Simulation summary

r2SCAN run on the fcc Cu(111) / Al4-terminated Pnma Al3Ni(011) junction, listed from the bottom up, matched at 20:2 surface cells, strained by up to 2.1%, each crystal's close-packed rows turned from the last one's by 7° (remark: an idealized interface) finished: Bader charge transfer per unit area, bottom Cu (positive when this Cu donates electrons) = -5.0 e/nm², Q_Bader/A of the upper Al3Ni = 5.0 e/nm²
HSE06 on r2SCAN+rVV10 geometries run on free-standing (011) slab of polar orthorhombic (Pca21) HfO2 with 6 cation layers, polar axis ∥ c, H2O adsorbed on both sides (3 per side per 37 Å² cell), the positive side losing 1 H⁺ per cell to the negative side (remark: this method missed its lab check; some molecules are loosely bound and turn easily; sensitive to the arrangement of H; the k-mesh can miss a band edge) finished: ionisation potential from the bulk valence band maximum at the positively polarised face = 7.28 eV, depth of the bulk valence band maximum below the vacuum level of the negative polar face = 7.42 eV